Calculated properties

When H3O⁺-assisted cleavage of the Sc–N bond by HF in water for the Sc(OH)2(H2O)-NHSc(OH)2(H2O) cluster model of ScN (3 further explicit waters, etchant at 1 mol/L, its parts already together, a path on which the metal first binds the new group) is calculated with r2SCAN-D4/SMD//B3LYP-D4 (remark: this method missed its lab check; includes the metal's uptake of water; the metal may hold too few waters; forms with a further bridge, which can be much lower, were left out), the Gibbs free energy of the reactant complex relative to the separated reactants at 25 °C is -145.0 kJ mol⁻¹, the first transition-state free energy referenced to the reactants at infinite separation (scandium–fluorine bond formation, 25 °C) is -107.6 kJ mol⁻¹, the Gibbs free energy of the intermediate (bond intact, new non-water ligand on the metal) relative to the separated reactants at 25 °C is -172.6 kJ mol⁻¹ and the ΔG of the product complex vs. separated reactants (25 °C) is -204.2 kJ mol⁻¹.

When aqueous-phase Si–O bond scission in the SiO2 cluster model Si(OSiH3)2(OH)-OSiH3 by HF in the presence of acetic acid (3 further explicit waters, etchant at 1 mol/L, its parts already together, associative path) is calculated with ωB97M-V/SMD//B3LYP-D4 (remark: this method missed its lab check), the Gibbs free energy of the reactant complex relative to the separated reactants at 25 °C is 22.8 kJ mol⁻¹, the free energy of TS1 (Si–F formation with H transfer) relative to the isolated reactants at 25 °C is 50.1 kJ mol⁻¹, the ΔG(INT1, adduct) at 25 °C relative to separated reactants is 39.1 kJ mol⁻¹, the relative free energy at 25 °C of the adduct formed as the second intermediate, with the sum of the isolated reactants set to zero is 42.7 kJ mol⁻¹ and the ΔG of the product complex vs. separated reactants (25 °C) is 19.0 kJ mol⁻¹.

We ran ωB97M-V/SMD//B3LYP-D4 on the aqueous cleavage of the Al-Sb bond of Al(OH)2(H2O)-SbH2 (a cluster model of AlSb) by HCl (3 further explicit waters, etchant at 1 mol/L, its parts already together, a path on which the metal first binds the new group) (remark: this method missed its lab check; includes the metal's uptake of water; the metal may hold too few waters) and found that its Gibbs free energy of the reactant complex relative to the separated reactants at 25 °C is -16.2 kJ mol⁻¹, its first transition-state free energy referenced to the reactants at infinite separation (aluminum–chlorine bond formation, 25 °C) is -7.6 kJ mol⁻¹, its Gibbs energy change at 25 °C from the separated reactants to the first intermediate (bond uncleaved, metal bearing a new group other than water) is -25.9 kJ mol⁻¹, its Gibbs free energy of TS2 (Al–Sb bond cleavage) relative to the separated reactants at 25 °C is 6.1 kJ mol⁻¹, its Gibbs energy of the second intermediate relative to the separated reactants (with the bond broken and a new group other than water on the metal, 25 °C) is -8.2 kJ/mol and its ΔG(separated reactants → H-transfer TS3) at 25 °C is -6.0 kJ mol⁻¹.

We ran LC-ωPBE-D3(BJ)/SMD//B3LYP-D4 on the aqueous cleavage of the Si-O bond of Si(OH)2-O in the ring Si(OH)2O(SiH2O)2 (a cluster model of strained SiO2) by HF with H3O⁺ (3 further explicit waters, etchant at 1 mol/L, its parts already together, associative path) (remark: this method missed its lab check) and found that its Gibbs free energy of the reactant complex relative to the separated reactants at 25 °C is 30.9 kJ mol⁻¹, its free energy of TS1 (Si–F formation with H transfer) relative to the isolated reactants at 25 °C is 65.5 kJ mol⁻¹, its ΔG(INT1, adduct) at 25 °C relative to separated reactants is 51.0 kJ mol⁻¹, its Gibbs free energy of the second transition state (H transfer) relative to the separated reactants at 25 °C is 54.8 kJ mol⁻¹, its relative free energy at 25 °C of the adduct formed as the second intermediate, with the sum of the isolated reactants set to zero is 47.0 kJ mol⁻¹ and its ΔG of the product complex vs. separated reactants (25 °C) is 3.8 kJ mol⁻¹.

We ran DLPNO-CCSD(T)/CBS//B3LYP-D4 plus ωB97M-V/SMD solvation on the aqueous cleavage of the Al-N bond of [Al(OH)3-NH2]⁻ (a cluster model of AlN in an alkali) by H2O2 (keeping its O-O bond) (3 further explicit waters, etchant at 1 mol/L, a path on which the metal first binds the new group) (remark: this method missed its lab check; includes the metal's uptake of water; the metal may hold too few waters) and found that its Gibbs free energy of the reactant complex relative to the separated reactants at 25 °C is -47.7 kJ mol⁻¹, its first transition-state free energy referenced to the reactants at infinite separation (aluminum–oxygen bond formation, 25 °C) is -4.1 kJ mol⁻¹, its Gibbs free energy of the intermediate (bond intact, new non-water ligand on the metal) relative to the separated reactants at 25 °C is -51.7 kJ mol⁻¹, its Gibbs free energy of TS2 (Al–N bond cleavage) relative to the separated reactants at 25 °C is -39.5 kJ mol⁻¹ and its ΔG of the product complex vs. separated reactants (25 °C) is -59.2 kJ mol⁻¹.

When H3PO4 attack in water that cleaves the Si–N bond at the SiH-NH corner of a Si4(NH)6 cage (a model of silicon nitride with the other corners H-capped) (3 further explicit waters, etchant at 1 mol/L, direct path with no adduct) is calculated with ωB97M-V/SMD//B3LYP-D4 (remark: this method missed its lab check), the Gibbs free energy of the reactant complex relative to the separated reactants at 25 °C is -4.2 kJ mol⁻¹, the ΔG‡ relative to separated reactants (Si–O forming, Si–N breaking, 3 H transfers, 25 °C) is 11.4 kJ mol⁻¹ and the ΔG of the product complex vs. separated reactants (25 °C) is -117.1 kJ mol⁻¹.

We ran PBE0-D3(BJ)/SMD//B3LYP-D4 on the aqueous reaction of the H2F3⁻ ion with B(OH)2-OSi(OH)3 (a model cluster for borosilicate glass) that breaks the B–O bond (3 further explicit waters, etchant at 1 mol/L, associative path) (remark: this method missed its lab check) and found that its Gibbs free energy of the reactant complex relative to the separated reactants at 25 °C is 2.4 kJ mol⁻¹, its free energy of TS1 (B–F formation with H transfer) relative to the isolated reactants at 25 °C is 37.0 kJ mol⁻¹, its ΔG(INT1, adduct) at 25 °C relative to separated reactants is 6.0 kJ mol⁻¹, its relative free energy at 25 °C of the adduct formed as the second intermediate, with the sum of the isolated reactants set to zero is 22.1 kJ mol⁻¹, its Gibbs energy ΔG of the B–O bond-breaking transition state TS3 at 25 °C referenced to infinitely separated reactants is 29.1 kJ mol⁻¹ and its ΔG of the product complex vs. separated reactants (25 °C) is -9.4 kJ mol⁻¹.

When the aqueous wet-etch step in which water breaks the Si-Br bond of the post-halogen-etch silicon model cluster SiH(SiH3)2-Br (3 further explicit waters, in pure water, associative path) is calculated with LC-ωPBE-D3(BJ)/SMD//B3LYP-D4 (remark: this method missed its lab check), the Gibbs free energy of the reactant complex relative to the separated reactants at 25 °C is 19.7 kJ mol⁻¹, the Gibbs free energy change for forming the intermediate adduct from the separated reactants at 25 °C is 12.6 kJ mol⁻¹, the free energy of the second transition state (Si–Br bond breaking and hydrogen transfer) with respect to the isolated reactants at 25 °C is 9.1 kJ mol⁻¹ and the ΔG of the product complex vs. separated reactants (25 °C) is -4.1 kJ mol⁻¹.